Simulation summary

crystal & symmetry & system & theory & remark & formation energy E_f [eV] \\
\hline
MgZn4 & C2/m & neutral Zn vacancy, 30-atom cell, Zn-rich & N12 & doubtful: it includes the strain energy of another functional's geometry & 0.64 \\
FeCo₂S₄ & No. 141 & neutral sulfur-site vacancy (V_S), 28-atom cell, from the pure elements & rMS-RPBEl & doubtful: it includes the strain energy of another functional's geometry & 0.45 \\
Sr₃Bi₂ & No. 167 & neutral bismuth-site vacancy (V_Bi), 30-atom cell, Bi-rich & r2SCAN & - & 3.51 \\
ZrInAl2 & I-4m2 & neutral Al vacancy (site 1 of 2), 36-atom cell, from the pure elements & PBEsol & - & 2.29 \\
YScN₂ & No. 10 & neutral nitrogen-site vacancy (V_N) (site 2 of 4), 24-atom cell, from the pure elements & MACE-MPA-0 (machine-learned potential) & - & 3.00 \\
VAu₃ & No. 139 & neutral vanadium-site vacancy (v_V), 32-atom cell, Au-rich & SevenNet-l3i5 (machine-learned potential) & doubtful: it relaxed to a cell whose proportions differ from the given one's by over 8% & 0.37 \\
MgLaAgSi2 & I-4m2 & neutral Si-on-Mg antisite, 25-atom cell, from the pure elements & optB88-vdW & doubtful: it includes the strain energy of another functional's geometry & 1.22 \\
Ti₅In₂ & No. 12 & neutral interstitial hydrogen (Hᵢ), 28-atom cell, Ti-rich & PBEsol & - & -0.91 \\
MgBe₂N₂ & No. 164 & neutral magnesium-site vacancy (V_Mg), 45-atom cell, from the pure elements & r2SCAN & - & 5.43 \\
TiAl₂ & No. 194 & neutral titanium-site vacancy (V_Ti), 36-atom cell, Ti-rich & HSE06 & doubtful: it includes the strain energy of another functional's geometry & 3.24 \\
CdZn₅O₆ & No. 157 & neutral cadmium on the zinc site (Cd_Zn) (site 2 of 2), 36-atom cell, from the pure elements & vdW-DF-cx & doubtful: it includes the strain energy of another functional's geometry & 1.01 \\
NbWMo₂Se₈ & No. 44 & neutral molybdenum on the selenium site (Mo_Se) (site 4 of 4), 24-atom cell, from the pure elements & r2SCAN & doubtful: it includes the strain energy of another functional's geometry & 3.73 \\
La₂Cr₂C₃ & No. 12 & neutral interstitial hydrogen (Hᵢ), 28-atom cell, from the pure elements & r2SCAN & - & -0.52 \\
La₂Sb & No. 129 & neutral antimony-site vacancy (V_Sb), 24-atom cell, La-rich & r2SCAN & - & 1.41 \\
BaLa₂Zn₃ & No. 123 & neutral zinc on the lanthanum site (Zn_La), 24-atom cell, from the pure elements & BEEF-vdW & doubtful: it includes the strain energy of another functional's geometry & 1.25 \\
ZrTi₂Pt₉ & No. 123 & neutral platinum on the titanium site (Pt_Ti), 24-atom cell, from the pure elements & r2SCAN & - & 3.42 \\
B1 InN & - & neutral interstitial fluorine (Fᵢ), 32-atom cell, from the pure elements & PBEsol & - & 1.46 \\
La₂Ag₂SiSn & No. 156 & neutral silver on the silicon site (Ag_Si), 24-atom cell, from the pure elements & PBEsol & doubtful: the cells may differ in a second way, such as a distortion that only some of them made, so their differences needn't come from the stated change & 1.02 \\
Ag₄Al₃ & No. 146 & neutral silver-site vacancy (V_Ag) (site 1 of 2), 28-atom cell, Ag-rich & PBEsol & - & 0.77 \\
Ba₅Ga₂Sb & No. 69 & neutral barium-site vacancy (V_Ba) (site 1 of 3), 32-atom cell, from the pure elements & PBEsol & - & 0.82 \\
La2CoNiN & P4/mmm & neutral Ni vacancy, 30-atom cell, from the pure elements & PBEsol & - & 0.14 \\
Pt₅PbSi & No. 123 & neutral platinum-site vacancy (V_Pt) (11-fold site), 28-atom cell, from the pure elements & HSE06 & doubtful: it includes the strain energy of another functional's geometry & 1.47 \\
Zr₄Au₃In & No. 123 & neutral gold self-interstitial (Auᵢ), 32-atom cell, from the pure elements & r2SCAN & - & 1.69 \\
HfZr3NbN5 & R3m & neutral O interstitial, 30-atom cell, from the pure elements & MACE-MPA-0 (machine-learned potential) & - & -0.67 \\